r²SCAN predicts that Cs1 Fr1 K1 Nb1 O4 (I-4) has a volume of 24.0 Å³ per atom. HSE gives a neutral Si antisite on the Ir site (SiIr) in strontium iridium silicide (SrIrSi) (P4/nmm) (24-site supercell, all Δμ = 0 relative to the elemental phases) (remark: doubtful: it includes the strain energy of another functional's geometry) a defect formation energy of 3.01 eV. r²SCAN+SOC predicts that intermetallic Ta2Ru (P-3m1) has a density of states within about 0.4 eV of the Fermi level of 0.429 states/eV per atom. GGA-PBEsol predicts that an atomically thin sheet of hafnium vanadium telluride (Hf2VTe6) (C2/m) (2 monolayers) has a spin polarisation near the Fermi level of 70.34 % and a largest spin moment on one atom of 1.520 μB. DFT-LDA predicts that RaSb2O6 (P-31m) has a calculated band gap of 2.90 eV. r²SCAN gives the (1 0 0) face of intermetallic SrAgCu (I-4m2) (6.4 Å thin film) a work function of 3.35 eV. SOGGA gives LiRhS2 (P-3m1) a bulk modulus of 78 GPa. HISS predicts that the (1 1 0) face of intermetallic Ba9Ga4 (I4/m) (9.4 Å thin film) has a density of states within about 0.2 eV of the Fermi level of 1.156 states/eV per atom. HSE predicts that a P substitutional on S (PS) (site 4 of 4) in magnesium lead sulfide (MgPb6S7) (P-1) (1/14 substitution) has a calculated widest gap near the Fermi level of 0.957 eV and a calculated gap between filled and empty levels of 0.000 eV. r²SCAN+rVV10 gives Bi substituting for Si in Sn6SiO8 (F-43m) (1 in 4) a largest spin moment on one atom of 0.015 μB. r²SCAN+rVV10 gives the (11-20) face of yttrium copper phosphide (YCu3P2) (P-3m1) (7.9 Å thin film) a surface energy of 1.23 J/m². SOGGA predicts that the (1 0 0) face of intermetallic Ir2Co (C2/m) (9.3 Å thin film) has a density of states within about 0.2 eV of the Fermi level of 1.432 states/eV per atom, a spin polarisation near the Fermi level of -13.83 % and a largest spin moment on one atom of 1.621 μB. rVV10 gives a Re substitutional on Ag (ReAg) in Ag1 C1 N1 O1 (P21/m) (1/8 substitution) (remark: doubtful: the result may have an error that comes from the set-up or the analysis) a largest spin moment on one atom of 1.893 μB. HSE gives the (1 1 0) face of intermetallic TiPdCuIn (F-43m) (4.4 Å thin film) a calculated band gap of 0.00 eV. MACE-MPA-0 (machine-learned potential) gives intermetallic FeCo3Pt4Ni6 (Pm) an energy of formation of 0.01 eV per atom. HSE predicts that the (1 1 1) face of fcc Co (8.0 Å thin film) has a density of states within about 0.2 eV of the Fermi level of 0.180 states/eV per atom, a spin polarisation near the Fermi level of 25.53 % and a largest spin moment on one atom of 2.074 μB.